Computed values

A neutral Ar interstitial in RbBi2 (Fd-3m) (24-atom cell) was studied in optB88-vdW (remark: doubtful: the k-mesh, or the interpolation on it, may be too coarse), where its average DOS within approximately ±0.4 eV of the Fermi level equals 0.317 states/eV per atom.
Within PBEsol, LiLuSe2 (R-3m) is found to have a G<sub>VRH</sub> of 30.98 GPa, a VRH Young's modulus of 76.25 GPa, a C<sub>11</sub> of 106.7 GPa, a C<sub>12</sub> of 26.91 GPa, a C<sub>13</sub> of 22.74 GPa and a C<sub>33</sub> of 73.59 GPa.
Within PBEsol, the (100) surface of Pd6CuAl2 (Fmmm) (8.0 Å film) is found to have an E<sub>vac</sub> − E<sub>F</sub> of 4.89 eV.
ZnInPS (Cm) was studied in HSE06, where its computed E<sub>g</sub> equals 1.71 eV.
Within SevenNet-l3i5 (machine-learned potential), the neutral point defect Ag<sub>i</sub> in hexagonal YAg<sub>6</sub>Al<sub>4</sub> (P-6m2) (33 atoms per supercell, pure elements as reference) is found to have a ΔE<sub>f</sub> of 1.33 eV.
Within HSE12s, a (001)-oriented tetragonal CoCu<sub>8</sub> surface (I4/mmm) (film 5.3 angstroms in thickness) (remark: doubtful) is found to have an average DOS within approximately ±0.2 eV of the Fermi level of 0.334 states/eV per atom.
Within vdW-DF2, the (110) surface of Hf4CN (I41md) (10.7 Å film) (remark: doubtful: it includes the strain energy of another functional's geometry) is found to have an E<sub>surf</sub> of 1.99 J m-2.
Within rev-vdW-DF2, the neutral point defect Mg<sub>Ru</sub> in orthorhombic MgRuAs (Pnma) (periodic cell with 24 atoms) is found to have an average DOS within approximately ±0.4 eV of the Fermi level of 0.417 states/eV per atom.
Within LDA, Cd3ZnHg2O6 (C2/m) (remark: doubtful: it includes the strain energy of another functional's geometry) is found to have an E<sub>form</sub> of -1.00 eV per atom.
Within PBEsol, a (100)-oriented tetragonal PrSF surface (P4/nmm) (film 5.8 angstroms in thickness) is found to have an E<sub>surf</sub> of 0.83 J m-2.
Pt substituting for Ag (11-fold site) in Au2Ag7 (P-62m) (1 in 21) was studied in r2SCAN+SOC (remark: doubtful: it includes the strain energy of another functional's geometry), where its ΔE<sub>sub</sub> equals -0.04 eV.
Within LDA, the point defect Te<sub>Br</sub> (next to 3 Pb) in a sheet of CaPb<sub>2</sub>Br<sub>6</sub> (1-in-18 replacement) is found to have a conduction band minimum below the vacuum level of 6.38 eV.